Relaxed structures from a DFT study of interstitial B in InAl3As4 (P-43m)

They can include metastable forms and reference structures, such as a clean host or a free molecule. Learned potentials proposed many of the starting structures, and made any amorphous part.

A periodic cell (Al18As24BIn6, charge +1), relaxed in r2SCAN:
49
Lattice="-5.7807 -5.7807 5.7807 -5.7807 5.7807 5.7807 -5.7807 0 -11.5614" pbc="T T T"
As -7.285 -1.486 -10.053
As -7.323 1.469 -7.263
Al -8.667 -2.882 -5.868
In -5.762 0.003 -5.779
Al -8.685 2.887 -5.789
As -10.089 1.533 -4.295
As -9.986 -4.214 -4.209
As -7.34 -1.545 -4.223
Al -11.655 -2.897 -2.881
B -8.654 -2.903 -2.895
Al -2.874 -0.002 -2.856
Al -8.671 0.107 -2.898
Al -11.586 2.895 -2.898
As -7.358 -4.219 -1.571
As -9.983 -1.56 -1.578
As -15.824 -1.498 -1.509
As -4.259 -1.495 -1.475
As -13.064 1.484 -1.535
As -7.264 1.532 -1.485
As -10.073 4.223 -1.485
In -17.319 -0.005 0.011
In -11.556 -0.009 -0.026
In -5.785 -0.005 0.007
Al -8.66 2.884 0.016
Al -8.681 -2.893 0.089
As -10.065 -4.29 1.548
As -13.039 -1.541 1.472
As -7.279 -1.496 1.53
As -10.032 1.465 1.484
As -4.29 1.511 1.502
As -7.305 4.293 1.507
Al -11.554 -2.882 2.901
Al -5.791 -2.91 2.889
Al -14.456 -0.101 2.888
Al -8.659 -0.001 2.911
Al -2.912 0 2.873
Al -11.471 2.889 2.882
Al -5.786 2.905 2.889
As -4.297 -1.499 4.245
As -7.268 -4.283 4.303
As -10.062 -1.496 4.273
As -7.282 1.516 4.279
Al -8.686 -2.897 5.777
In -11.576 -0.005 5.771
In -5.785 -0.005 5.768
Al -8.662 2.886 5.793
As -7.306 -1.493 7.259
As -10.079 1.5 7.269
Al -8.692 -0.004 8.643

A periodic cell (Al18As24BIn6, charge -1), relaxed in r2SCAN with forces of up to 0.23 eV/Å left:
49
Lattice="-5.7807 -5.7807 5.7807 -5.7807 5.7807 5.7807 -5.7807 0 -11.5614" pbc="T T T"
As -7.268 -1.461 -10.016
As -7.285 1.482 -7.319
Al -8.592 -2.965 -5.91
In -5.784 -0.076 -5.849
Al -8.64 2.871 -5.819
In -11.504 5.729 -5.776
As -10.027 -4.239 -4.349
As -7.415 -1.43 -4.341
As -10.114 1.526 -4.328
Al -11.564 -2.913 -2.925
Al -5.895 -2.692 -2.915
Al -8.789 0.007 -2.919
Al -2.884 -0.022 -2.941
Al -5.879 2.692 -2.884
Al -11.634 2.82 -2.85
Al -14.282 0.095 -2.847
As -10.049 4.34 -1.682
As -10.032 -1.589 -1.541
As -15.721 -1.442 -1.539
As -4.325 -1.437 -1.468
As -7.395 1.406 -1.452
As -12.834 1.339 -1.336
Al -8.626 -3.095 -0.156
Al -8.637 3.084 -0.15
In -5.918 -0.07 0.128
In -10.712 -0.555 0.782
As -10.222 2.008 1.296
As -10.075 -4.36 1.438
As -7.183 4.351 1.395
As -7.358 -1.827 1.496
As -13.03 -1.587 1.482
As -4.315 1.488 1.511
B -9.063 -1.092 2.391
Al -14.403 0.004 2.735
Al -8.725 0.859 2.783
Al -5.732 -3.028 2.859
Al -2.914 0.005 2.892
Al -5.688 3.026 2.853
As -9.984 -1.799 4.13
As -12.955 1.411 4.126
As -4.283 -1.552 4.22
As -7.244 -4.37 4.265
As -7.164 1.757 4.355
In -11.353 -0.054 5.594
In -5.789 -0.044 5.722
Al -8.633 -3.001 5.77
Al -8.674 3.01 5.828
As -9.959 1.452 7.229
As -7.296 -1.528 7.251

A periodic cell (Al36As48BIn12, charge -1), relaxed in r2SCAN:
97
Lattice="5.7807 11.5614 5.7807 5.7807 5.7807 -11.5614 -5.7807 11.5614 -5.7807" pbc="T T T"
Al 2.842 17.331 -14.423
As 1.473 15.805 -13.076
As 4.208 18.751 -12.994
In 0.03 11.641 -11.592
Al 2.908 14.46 -11.571
In 0.009 17.342 -11.553
In 5.765 5.863 -11.542
Al 2.883 20.214 -11.536
As 4.283 10.025 -10.102
As 1.528 13.103 -10.053
As 4.336 21.649 -10.137
As 4.29 15.823 -10.043
As -1.514 15.863 -10.044
As 1.503 18.843 -10.025
As 7.239 18.863 -10.041
Al 2.927 23.157 -8.766
Al 5.785 8.679 -8.666
Al 0.071 8.788 -8.701
Al 2.929 11.547 -8.733
Al -2.881 11.595 -8.674
Al 5.817 14.431 -8.69
Al 0.003 14.484 -8.662
Al 2.891 17.326 -8.655
Al 5.753 20.251 -8.671
Al 5.767 26.005 -8.711
Al 8.589 17.379 -8.647
Al -0.061 20.139 -8.591
As 4.357 12.967 -7.368
As 1.502 21.696 -7.417
As 4.275 7.276 -7.3
As 7.315 10.042 -7.287
As 1.568 10.097 -7.296
As -1.492 13.084 -7.288
As 1.551 15.798 -7.283
As 4.254 18.861 -7.265
As 7.273 21.639 -7.303
As 4.256 24.657 -7.32
As 7.221 15.867 -7.242
Al 2.923 14.278 -5.898
Al 2.92 20.43 -5.902
Al 2.894 2.918 -5.778
Al 2.904 8.664 -5.781
In -0.008 11.534 -5.799
In 5.8 11.507 -5.769
Al -2.863 14.486 -5.79
Al 8.681 14.471 -5.817
Al 8.643 20.225 -5.804
Al -2.91 8.79 -5.716
In 5.639 17.288 -5.669
In 0.836 16.8 -4.963
As 1.315 19.356 -4.467
As 1.523 7.279 -4.271
As 4.293 10.014 -4.26
As 1.493 13.012 -4.298
As -4.254 13.105 -4.266
As 7.312 13.078 -4.335
As 4.188 15.567 -4.255
As 10.053 15.861 -4.302
As 7.251 18.839 -4.284
As 4.316 21.701 -4.31
As -1.503 10.098 -4.221
As -1.484 15.801 -4.242
B 2.47 16.268 -3.347
Al 2.815 18.215 -2.974
Al 0.017 2.914 -2.899
Al 0.013 8.663 -2.89
Al 2.882 11.518 -2.912
Al -0.103 14.283 -2.866
Al 5.807 14.366 -2.877
Al -2.86 17.328 -2.902
Al 8.658 17.341 -2.901
Al -0.118 20.435 -2.869
Al 2.986 5.874 -2.808
As 1.553 15.579 -1.618
As 1.533 4.299 -1.529
As -1.506 7.277 -1.518
As 1.534 10.014 -1.501
As 4.285 13.006 -1.506
As 7.266 15.835 -1.519
As -1.476 18.865 -1.535
As 1.483 21.7 -1.477
As 4.386 19.111 -1.402
As 4.483 7.102 -1.31
In 0.129 17.293 -0.158
Al 2.98 8.576 -0.074
In 0.024 5.78 -0.006
In 0.028 11.509 0.006
In 5.798 11.524 0.006
Al 2.916 14.372 0.013
In 5.777 17.355 -0.015
As 1.549 7.281 1.492
As 4.15 10.136 1.487
As 7.288 13.076 1.491
As 4.277 15.835 1.475
As 1.508 18.84 1.461
Al 2.894 17.341 2.865
As 4.254 13.098 4.246

A periodic cell (Al18As24BIn6, charge -1), relaxed in r2SCAN:
49
Lattice="-5.7807 -5.7807 5.7807 -5.7807 5.7807 5.7807 -5.7807 0 -11.5614" pbc="T T T"
As -7.251 1.52 -7.315
As -10.097 3.962 -7.116
Al -8.744 -2.851 -5.906
In -5.759 0.03 -5.788
Al -8.624 2.749 -5.668
As -9.995 -4.317 -4.357
As -7.348 -1.461 -4.357
As -10.087 1.461 -4.214
Al -11.483 -2.969 -2.963
Al -2.852 0.051 -2.97
Al -11.569 2.978 -2.975
Al -5.847 -2.801 -2.945
Al -8.673 -0.005 -2.886
Al -14.224 -0.671 -2.696
As -10.075 -1.514 -1.556
As -4.293 -1.412 -1.63
As -13.059 1.554 -1.595
As -7.302 1.566 -1.557
As -7.251 -4.234 -1.501
As -10.048 4.329 -1.545
In -5.788 0.045 -0.084
Al -8.68 -2.844 -0.045
In -11.539 0.014 -0.035
Al -8.627 2.985 -0.03
As -1.518 -1.438 1.41
As -7.43 -1.313 1.409
As -10.098 1.621 1.448
As -7.179 4.39 1.427
As -10.048 -4.211 1.477
As -13.042 -1.486 1.485
As -4.286 1.528 1.453
Al -5.789 -2.678 2.587
Al -2.876 0.04 2.842
Al -11.535 -2.824 2.897
Al -14.396 0.036 2.88
Al -8.763 0.097 2.877
Al -5.849 2.856 2.852
As -7.252 -4.175 4.121
As -4.336 -1.389 4.202
As -10.094 -1.402 4.309
As -7.418 1.594 4.291
Al -8.693 -2.92 5.666
In -5.823 0.112 5.713
Al -8.908 2.967 5.824
In -11.297 0.345 5.939
As -7.147 -1.667 7.13
B -10.28 2.047 7.066
As -9.701 1.257 8.784
In -11.541 0.053 11.407

A periodic cell (Al18As24BIn6, charge -1), relaxed in r2SCAN with forces of up to 0.18 eV/Å left:
49
Lattice="-5.7807 -5.7807 5.7807 -5.7807 5.7807 5.7807 -5.7807 0 -11.5614" pbc="T T T"
As -7.326 1.525 -7.354
Al -8.775 -2.93 -5.894
In -5.813 0 -5.857
Al -8.698 2.875 -5.805
As -7.399 -1.528 -4.461
As -10.154 -4.305 -4.372
As -10.086 1.499 -4.325
As -12.959 4.205 -4.099
Al -3.154 0.064 -3.115
Al -11.599 -2.889 -2.973
Al -5.807 -2.757 -3.045
Al -8.673 -0.001 -3.027
Al -11.467 2.854 -2.796
B -4.56 -1.276 -2.326
As -10.088 -1.449 -1.652
As -7.274 -4.215 -1.625
As -7.249 1.477 -1.628
As -13.094 1.464 -1.541
As -9.975 4.284 -1.5
As -3.46 -1.161 -0.715
Al -8.677 -2.793 -0.182
In -5.744 -0.024 -0.123
In -0.193 -0.037 -0.076
In -11.564 -0.016 -0.044
Al -8.606 2.857 -0.038
As -10.108 -4.102 1.256
As -7.305 -1.464 1.389
As -10.064 1.518 1.43
As -13.11 -1.482 1.454
As -4.359 1.547 1.496
As -7.328 4.298 1.48
Al -11.567 -2.857 2.776
Al -5.871 -2.867 2.832
Al -14.483 0.048 2.822
Al -8.697 0.023 2.833
Al -2.93 0.007 2.833
Al -5.848 2.926 2.909
As -7.409 -4.261 4.14
As -10.085 -1.496 4.202
As -4.335 -1.508 4.177
As -7.349 1.502 4.298
As -4.332 4.247 4.314
Al -8.735 -2.908 5.725
In -11.636 -0.014 5.69
In -5.808 -0.028 5.732
Al -8.581 2.638 6.154
As -7.344 -1.518 7.229
As -10.18 1.349 7.386
Al -8.717 -0.088 8.702

A periodic cell (Al36As48BIn12, atomic moments summing to 0.4 μB), relaxed in r2SCAN:
97
Lattice="5.7807 11.5614 5.7807 5.7807 5.7807 -11.5614 -5.7807 11.5614 -5.7807" pbc="T T T"
Al 2.892 11.557 -14.445
Al -0.004 14.471 -14.443
B 1.137 20.11 -14.309
As 1.517 15.862 -13.08
As 1.841 21.581 -13.138
As 4.265 13.028 -13.011
Al 2.894 14.469 -11.563
In 0.01 17.425 -11.638
In 5.801 11.516 -11.498
Al 3.031 20.207 -11.527
In 5.842 5.937 -11.401
As 3.985 10.167 -10.163
As 1.457 13.136 -10.082
As 4.315 15.832 -10.075
As -1.5 15.885 -10.107
As 1.538 18.863 -10.093
As 4.327 21.638 -10.027
As 7.295 24.646 -10.033
Al -2.881 11.575 -8.653
Al 2.757 11.636 -8.657
Al 5.805 14.433 -8.685
Al -0.009 14.518 -8.709
Al 2.906 17.328 -8.71
Al 0.019 20.223 -8.7
Al 5.789 20.219 -8.682
Al 2.89 23.119 -8.68
Al 4.951 8.612 -8.627
As 1.449 10.073 -7.269
As 4.295 13.03 -7.32
As -1.453 13.09 -7.344
As 1.54 15.837 -7.31
As 7.298 15.825 -7.291
As 4.262 18.846 -7.321
As 1.505 21.616 -7.298
As 7.234 21.637 -7.323
As 4.255 24.649 -7.299
As 10.058 18.855 -7.239
As 3.869 7.103 -7.139
In 5.865 11.43 -5.942
Al -2.882 8.68 -5.758
In -0.028 11.588 -5.765
Al 2.909 14.42 -5.81
Al -2.752 14.497 -5.832
Al 8.695 14.459 -5.779
In 5.744 17.314 -5.823
In 0.099 17.392 -5.8
Al 2.909 20.244 -5.795
Al 8.541 20.21 -5.843
In 5.758 23.146 -5.787
Al 2.731 8.679 -5.687
As 7.283 13.001 -4.353
As -1.437 9.997 -4.265
As 4.307 10.026 -4.347
As 1.537 13.049 -4.288
As 4.271 15.804 -4.299
As -1.381 15.872 -4.314
As 10.055 15.873 -4.261
As 7.217 18.821 -4.292
As 4.269 21.632 -4.276
As 1.446 7.239 -4.198
As -3.949 13.135 -4.208
As 1.555 18.895 -4.244
Al -0.004 2.883 -2.866
Al 2.901 5.76 -2.875
Al -2.753 11.5 -2.858
Al 2.914 11.51 -2.93
Al 0.058 14.448 -2.895
Al 5.742 14.351 -2.943
Al 8.484 17.211 -2.912
Al 2.912 17.327 -2.897
Al -2.713 17.408 -2.928
Al 5.753 20.233 -2.887
Al -0.012 8.617 -2.822
Al 0.072 20.311 -2.849
As 1.513 4.258 -1.478
As 4.308 7.279 -1.522
As 1.55 10.015 -1.516
As -1.401 13.041 -1.488
As 4.246 13.022 -1.522
As 7.172 15.724 -1.5
As 1.536 15.838 -1.494
As 4.26 18.849 -1.501
As -1.421 18.919 -1.495
As 1.517 21.715 -1.407
Al 2.932 8.649 0
In 0.092 11.535 0.01
In 5.795 11.569 -0.007
Al 2.906 14.432 0.007
Al 8.658 14.449 0.011
In 5.757 17.328 0
In 0.034 17.354 0.005
As 1.551 7.266 1.516
As 4.314 10.052 1.504
As 1.552 13.053 1.538
As 7.284 13.067 1.526
As 4.272 15.824 1.52
Al 2.935 11.539 2.912

A periodic cell (Al36As48BIn12, atomic moments summing to 0.4 μB), relaxed in r2SCAN:
97
Lattice="5.7807 11.5614 5.7807 5.7807 5.7807 -11.5614 -5.7807 11.5614 -5.7807" pbc="T T T"
Al 2.887 11.559 -14.436
Al -0.007 14.472 -14.438
B 1.139 20.047 -14.237
As 1.512 15.865 -13.077
As 1.827 21.589 -13.133
As 4.256 13.035 -13.004
In -0.026 11.587 -11.561
Al 2.885 14.474 -11.554
In 0.009 17.436 -11.639
In 5.798 11.526 -11.497
Al 3.023 20.213 -11.528
In 5.837 5.935 -11.398
As 4.009 10.157 -10.144
As 1.456 13.134 -10.072
As 4.31 15.836 -10.07
As -1.498 15.889 -10.101
As 1.532 18.872 -10.086
As 4.322 21.639 -10.02
As 7.293 24.648 -10.027
Al 2.763 11.632 -8.652
Al 5.8 14.438 -8.68
Al -0.013 14.517 -8.7
Al 2.897 17.332 -8.707
Al 0.013 20.23 -8.692
Al 5.784 20.22 -8.672
Al 2.887 23.123 -8.674
Al 4.954 8.593 -8.597
Al -2.886 11.576 -8.644
As 1.443 10.077 -7.263
As 4.29 13.036 -7.315
As -1.46 13.092 -7.332
As 1.536 15.84 -7.304
As 7.292 15.828 -7.281
As 4.253 18.847 -7.313
As 1.501 21.622 -7.292
As 7.232 21.636 -7.311
As 4.252 24.652 -7.292
As 10.055 18.856 -7.235
As 3.847 7.097 -7.12
In 5.854 11.436 -5.933
Al 2.877 2.891 -5.762
Al -2.885 8.682 -5.754
In -0.032 11.591 -5.756
Al 2.904 14.425 -5.803
Al -2.759 14.505 -5.825
Al 8.689 14.461 -5.771
In 5.738 17.319 -5.816
In 0.093 17.394 -5.794
Al 2.904 20.247 -5.789
Al 8.548 20.213 -5.832
Al 2.719 8.684 -5.675
As -1.445 10.001 -4.259
As 4.297 10.034 -4.337
As 7.276 13.004 -4.345
As 1.53 13.055 -4.281
As 4.267 15.807 -4.29
As -1.387 15.876 -4.308
As 10.051 15.875 -4.254
As 7.215 18.824 -4.288
As 4.264 21.635 -4.269
As 1.439 7.24 -4.187
As -3.958 13.138 -4.209
As 1.551 18.898 -4.239
Al -0.005 2.885 -2.86
Al 2.901 5.763 -2.868
Al -2.76 11.51 -2.853
Al 2.902 11.516 -2.921
Al 5.735 14.353 -2.934
Al 0.054 14.454 -2.887
Al 8.477 17.212 -2.907
Al 2.907 17.331 -2.89
Al -2.721 17.412 -2.924
Al 5.75 20.235 -2.883
Al -0.019 8.623 -2.814
Al 0.064 20.31 -2.845
As 1.508 4.265 -1.474
As 4.303 7.285 -1.513
As 1.54 10.021 -1.505
As -1.404 13.046 -1.484
As 4.238 13.025 -1.515
As 7.169 15.724 -1.494
As 1.53 15.844 -1.486
As -1.429 18.919 -1.488
As 4.257 18.853 -1.496
As 1.51 21.713 -1.403
Al 2.928 8.657 0.007
In 0.086 11.544 0.019
In 5.791 11.575 -0.001
Al 2.901 14.438 0.014
In 5.753 17.33 0.006
In 0.027 17.358 0.014
As 1.547 7.273 1.52
As 4.31 10.059 1.511
As 1.548 13.06 1.546
As 7.284 13.07 1.533
As 4.269 15.827 1.529
Al 2.928 11.542 2.919

A periodic cell (Al18As24BIn6, charge +2, atomic moments summing to 0.5 μB), relaxed in r2SCAN:
49
Lattice="-5.7807 -5.7807 5.7807 -5.7807 5.7807 5.7807 -5.7807 0 -11.5614" pbc="T T T"
As -7.33 -1.492 -10.001
As -7.543 1.347 -7.109
Al -8.546 -2.815 -5.828
In -5.662 0.026 -5.812
Al -8.819 2.918 -5.706
As -7.177 -1.48 -4.317
As -9.87 -4.244 -4.225
As -10.116 1.48 -4.216
Al -8.524 0.069 -2.986
Al -12.481 -2.886 -2.885
B -10.391 -2.896 -2.893
Al -2.892 -0.022 -2.883
Al -11.586 2.906 -2.872
As -9.822 -1.558 -1.566
As -4.266 -1.527 -1.518
As -13.062 1.476 -1.523
As -7.243 1.524 -1.512
As -10.023 4.268 -1.545
In -11.549 -0.065 -0.073
In -5.767 -0.02 -0.02
Al -8.655 2.885 -0.019
Al -8.511 -2.972 0.055
In -0.093 0.065 0.081
As -13.048 -1.551 1.446
As -10.039 1.458 1.429
As -10.006 -4.258 1.5
As -7.273 -1.47 1.522
As -4.34 1.519 1.534
As -7.303 4.276 1.5
Al -11.547 -2.897 2.852
Al -5.848 -2.892 2.915
Al -14.301 -0.069 2.947
Al -3.043 -0.067 2.894
Al -8.676 0.013 2.883
Al -11.506 2.859 2.851
Al -5.84 2.915 2.925
As -10.097 -1.487 4.215
As -7.341 -4.26 4.301
As -4.337 -1.572 4.324
As -12.97 1.478 4.272
As -7.308 1.501 4.298
As -4.358 4.336 4.343
Al -8.821 -2.912 5.721
In -11.527 -0.036 5.81
In -5.783 0.005 5.782
Al -8.678 2.897 5.79
As -7.581 -1.337 7.151
As -10.126 1.572 7.29
Al -8.829 0.094 8.715

A periodic cell (Al18As24BIn6, charge +3), relaxed in HSE06 with forces of up to 0.10 eV/Å left:
49
Lattice="-5.7807 -5.7807 5.7807 -5.7807 5.7807 5.7807 -5.7807 0 -11.5614" pbc="T T T"
As -7.404 1.466 -7.25
Al -8.715 -2.9 -5.905
In -5.781 0.049 -5.835
Al -8.767 2.89 -5.786
As -10.146 1.51 -4.306
As -9.998 -4.17 -4.158
As -7.445 -1.617 -4.167
As -4.36 1.467 -4.215
Al -11.76 -2.899 -2.883
B -8.733 -2.894 -2.892
Al -2.928 0.001 -2.85
Al -8.729 0.13 -2.89
Al -11.619 2.886 -2.918
Al -5.843 2.887 -2.863
As -7.464 -4.165 -1.627
As -10.011 -1.619 -1.615
As -13.102 1.468 -1.567
As -4.303 -1.496 -1.48
As -7.314 1.511 -1.474
As -10.137 4.216 -1.477
In -0.144 -0.05 -0.069
In -11.675 0.049 0.044
In -5.828 -0.014 0.011
Al -8.694 2.892 0.005
Al -8.74 -2.899 0.129
As -13.1 -1.564 1.472
As -7.329 -1.493 1.522
As -1.558 -1.477 1.54
As -10.056 1.466 1.47
As -4.358 1.515 1.51
As -7.361 4.308 1.505
Al -5.842 -2.882 2.895
Al -14.509 -0.128 2.888
Al -8.692 0.006 2.908
Al -2.991 0.006 2.878
Al -11.48 2.882 2.881
Al -5.843 2.906 2.893
As -10.12 -1.481 4.245
As -7.352 -4.225 4.295
As -4.348 -1.498 4.263
As -7.33 1.518 4.279
As -4.324 4.305 4.28
Al -8.773 -2.881 5.796
In -5.851 -0.012 5.766
Al -8.692 2.902 5.777
In -11.534 -0.053 5.854
As -7.374 -1.49 7.26
As -10.113 1.556 7.276
Al -8.755 -0.002 8.637

A periodic cell (Al18As24BIn6, charge +2, net moment 1 μB), relaxed in HSE06 with forces of up to 0.13 eV/Å left:
49
Lattice="-5.7807 -5.7807 5.7807 -5.7807 5.7807 5.7807 -5.7807 0 -11.5614" pbc="T T T"
Al -8.626 -0.035 -8.648
As -10.021 -1.573 -7.317
As -7.258 1.481 -7.27
In -11.477 -0.097 -5.799
In -5.789 -0.044 -5.765
Al -8.619 2.874 -5.768
Al -8.668 -2.938 -5.746
In -11.557 5.737 -5.743
As -10.057 -4.313 -4.254
As -13.05 -1.497 -4.282
As -7.283 -1.549 -4.26
As -10.064 1.497 -4.31
As -13.062 4.23 -4.262
Al -11.548 -2.912 -2.885
Al -8.682 -0.034 -2.924
Al -5.777 2.84 -2.893
Al -11.556 2.854 -2.886
Al -5.838 -2.874 -2.771
Al -14.404 -0.023 -2.845
Al -2.97 -0.005 -2.784
As -9.993 -1.562 -1.503
As -15.792 -1.504 -1.453
As -7.281 1.443 -1.534
As -10.072 4.258 -1.506
As -7.299 -4.366 -1.433
As -4.346 -1.495 -1.408
As -13.014 1.486 -1.449
Al -8.662 2.835 -0.112
Al -8.674 -2.96 0.044
In -11.52 -0.102 -0.043
In -5.837 0.023 0.073
As -10.074 -4.334 1.521
As -7.256 -1.587 1.511
As -13.02 -1.502 1.537
As -4.226 1.448 1.511
As -9.985 1.573 1.635
As -7.391 4.138 1.651
B -8.03 2.18 2.264
Al -5.785 -2.966 2.921
Al -8.638 -0.155 2.891
Al -14.453 -0.029 2.901
Al -5.612 2.853 2.916
As -7.374 1.583 4.219
As -7.272 -4.334 4.317
As -10.046 -1.6 4.304
Al -8.625 -2.936 5.811
In -11.514 -0.086 5.77
Al -8.761 2.902 5.856
As -10.08 1.406 7.332

A periodic cell (Al18As24BIn6, charge +1), relaxed in HSE06:
49
Lattice="-5.7807 -5.7807 5.7807 -5.7807 5.7807 5.7807 -5.7807 0 -11.5614" pbc="T T T"
As -7.314 -1.474 -10.011
As -10.128 -1.601 -7.198
As -7.598 1.331 -7.116
In -5.673 0.051 -5.859
Al -8.524 -2.857 -5.803
In -11.582 -0.025 -5.741
Al -8.838 2.905 -5.704
In -11.589 -5.641 -5.615
As -7.148 -1.461 -4.337
As -9.807 -4.23 -4.19
As -10.121 1.467 -4.201
Al -8.511 0.054 -2.965
Al -12.527 -2.878 -2.896
B -10.519 -2.889 -2.885
Al -2.883 -0.016 -2.886
Al -11.592 2.901 -2.868
As -9.752 -1.579 -1.581
As -10.01 4.282 -1.565
As -4.27 -1.514 -1.516
As -13.04 1.453 -1.517
As -7.229 1.537 -1.518
In -11.484 -0.132 -0.15
Al -8.494 -2.949 0.042
In -5.78 -0.014 -0.019
Al -8.658 2.893 -0.024
As -13.025 -1.553 1.401
As -10.057 1.444 1.398
As -9.999 -4.262 1.478
As -7.264 -1.465 1.54
As -4.346 1.505 1.539
As -7.286 4.275 1.5
Al -11.545 -2.894 2.82
Al -11.494 2.864 2.834
Al -5.86 -2.894 2.943
Al -14.267 -0.063 2.906
Al -3.067 -0.101 2.909
Al -8.679 0.033 2.877
Al -5.835 2.912 2.943
As -10.109 -1.481 4.194
As -7.335 -4.281 4.332
As -12.947 1.482 4.266
As -7.302 1.493 4.323
As -4.389 4.356 4.374
Al -8.846 -2.913 5.707
In -11.52 -0.03 5.806
Al -8.678 2.912 5.801
As -7.659 -1.322 7.137
As -10.141 1.584 7.295
Al -8.85 0.106 8.729

A periodic cell (Al18As24BIn6, net moment 1 μB), relaxed in HSE06:
49
Lattice="-5.7807 -5.7807 5.7807 -5.7807 5.7807 5.7807 -5.7807 0 -11.5614" pbc="T T T"
As -7.319 -1.47 -10.008
As -10.14 -1.616 -7.186
As -7.639 1.333 -7.165
In -5.698 0.092 -5.909
Al -8.533 -2.89 -5.799
In -11.594 -0.066 -5.694
Al -8.836 2.892 -5.721
In -11.569 -5.619 -5.582
As -7.154 -1.445 -4.364
As -9.772 -4.23 -4.188
As -10.115 1.468 -4.207
Al -8.508 0.064 -2.952
Al -12.426 -2.888 -2.894
B -10.457 -2.892 -2.862
Al -2.893 -0.016 -2.883
Al -11.588 2.894 -2.874
As -9.698 -1.557 -1.585
As -10.014 4.285 -1.566
As -4.285 -1.518 -1.516
As -13.022 1.442 -1.523
As -7.217 1.571 -1.525
In -11.445 -0.151 -0.173
Al -8.512 -2.921 0.038
In -5.805 -0.013 -0.024
Al -8.664 2.902 -0.023
As -13.003 -1.575 1.378
As -10.063 1.452 1.403
As -9.998 -4.272 1.465
As -4.371 1.499 1.537
As -7.285 4.279 1.505
As -7.264 -1.463 1.562
Al -11.526 -2.891 2.807
Al -11.523 2.872 2.823
Al -14.277 -0.082 2.865
Al -3.101 -0.117 2.907
Al -8.675 0.048 2.886
Al -5.872 -2.896 2.96
Al -5.838 2.914 2.958
As -10.103 -1.475 4.197
As -7.345 -4.291 4.348
As -12.973 1.479 4.257
As -7.293 1.488 4.347
As -4.399 4.369 4.386
Al -8.857 -2.913 5.72
In -11.53 -0.017 5.796
Al -8.682 2.916 5.805
As -7.684 -1.348 7.171
As -10.151 1.589 7.301
Al -8.854 0.108 8.733

A periodic cell (Al18As24BIn6, charge -1), relaxed in HSE06:
49
Lattice="-5.7807 -5.7807 5.7807 -5.7807 5.7807 5.7807 -5.7807 0 -11.5614" pbc="T T T"
As -7.34 -1.482 -9.996
As -10.146 -1.66 -7.161
As -7.798 1.289 -7.128
In -5.236 0.819 -6.599
Al -8.496 -2.819 -5.679
In -11.577 -0.024 -5.73
Al -8.878 2.891 -5.693
In -11.577 -5.607 -5.557
As -6.971 -1.296 -4.54
As -10.132 1.457 -4.159
As -9.797 -4.221 -4.137
Al -5.85 -2.861 -3.016
Al -8.468 -0.051 -3.045
Al -5.762 2.845 -2.964
Al -2.921 -0.048 -2.884
Al -12.425 -2.97 -2.817
Al -11.619 2.886 -2.827
B -10.482 -3.304 -2.412
As -9.708 -1.59 -1.59
As -7.292 1.531 -1.552
As -10.026 4.281 -1.569
As -7.231 -4.3 -1.533
As -4.322 -1.548 -1.524
As -13.075 1.457 -1.464
In -11.422 -0.14 -0.19
In -5.818 0.009 -0.05
Al -8.701 2.892 -0.024
Al -8.507 -2.889 0.078
As -12.968 -1.605 1.346
As -10.086 1.458 1.437
As -9.989 -4.275 1.497
As -4.381 1.502 1.527
As -7.298 4.271 1.492
As -7.223 -1.446 1.586
Al -14.269 -0.132 2.821
Al -3.157 -0.149 2.902
Al -8.695 0.028 2.889
Al -5.875 -2.922 2.984
Al -5.847 2.919 2.951
As -10.116 -1.498 4.22
As -7.321 1.499 4.334
As -7.374 -4.312 4.354
As -4.422 4.372 4.395
Al -8.827 -2.895 5.753
In -11.551 0 5.78
Al -8.708 2.916 5.811
As -7.577 -1.374 7.208
As -10.143 1.561 7.319
Al -8.825 0.076 8.746

A periodic cell (Al18As24BIn6, charge -2, net moment 1 μB), relaxed in HSE06:
49
Lattice="-5.7807 -5.7807 5.7807 -5.7807 5.7807 5.7807 -5.7807 0 -11.5614" pbc="T T T"
As -7.355 -1.521 -9.98
As -10.162 -1.662 -7.136
As -7.802 1.324 -7.118
In -5.235 0.865 -6.663
Al -8.441 -2.798 -5.703
In -11.614 -0.036 -5.698
Al -8.913 2.927 -5.729
In -11.722 -5.381 -5.331
As -6.943 -1.272 -4.528
As -10.12 1.457 -4.176
As -9.636 -4.212 -4.134
Al -12.435 -3.263 -3.134
Al -5.848 -2.861 -3.011
Al -8.476 -0.057 -3.042
Al -5.751 2.836 -2.974
Al -2.924 -0.056 -2.907
Al -11.603 2.867 -2.84
B -10.486 -3.289 -2.502
As -9.741 -1.603 -1.612
As -7.285 1.526 -1.554
As -10.027 4.287 -1.566
As -4.318 -1.547 -1.517
As -13.062 1.452 -1.478
In -11.437 -0.158 -0.199
In -5.799 0.03 -0.033
Al -8.701 2.889 -0.029
Al -8.511 -2.877 0.06
As -12.965 -1.631 1.341
As -10.091 1.451 1.429
As -9.992 -4.283 1.465
As -7.29 4.251 1.494
As -7.225 -1.441 1.574
As -4.359 1.509 1.554
Al -14.218 -0.161 2.841
Al -3.133 -0.154 2.941
Al -8.7 0.025 2.888
Al -5.88 -2.92 2.985
Al -5.814 2.946 2.991
As -10.117 -1.507 4.22
As -7.396 -4.306 4.315
As -12.988 1.474 4.27
As -7.317 1.495 4.324
As -4.532 4.466 4.498
Al -8.799 -2.887 5.768
In -11.532 -0.008 5.802
Al -8.706 2.894 5.817
As -7.607 -1.362 7.245
As -10.14 1.556 7.344
Al -8.863 0.048 8.799
